CpRu(CO)2Et + (CH3)2NNH2 thermal ALD of Ru on an Ru(0001) substrate, doses: 10 Pa for 2 s then 100 Pa for 10 s, with 5 s purges
functional: a mean-field microkinetic model on rev-vdW-DF2 (worse than guessing on published processes)
remark: this model missed its lab check; the model has no sink for the precursor's carbon, so any that stays limits growth; no growth of Ru, with solid C favoured; that may be false, as this functional puts deposition too far uphill
net Ru growth per cycle (100 °C): 0.00 atoms/nm²
net Ru growth per cycle (200 °C): 0.00 atoms/nm²
net Ru growth per cycle (300 °C): 0.00 atoms/nm²
net Ru growth per cycle (400 °C): 0.00 atoms/nm²